Calculated properties

Q: What does r²SCAN molecular dynamics give for the recoil ejection of Ti from the surface of initially bare TiN(100), then modified (N replaced by O: 5.6 per nm²) (kick along the outward normal to the Ti atom, which has 3 Ti-N and 2 Ti-O bonds to the surface and lies 0.27 Å below the highest atom, 0.71 nm² cell at 0 K, one trajectory after a recoil of 7.839 eV)?
A: The titanium height increase Δh at 9.51 fs is 0.52 Å, the titanium height increase Δh at 20.18 fs is 1.06 Å, the titanium height increase Δh at 32.49 fs is 1.59 Å, the titanium height increase Δh at 44.83 fs is 2.03 Å, the titanium height increase Δh at 61.64 fs is 2.51 Å and the titanium height increase Δh at 84.1 fs is 3.03 Å.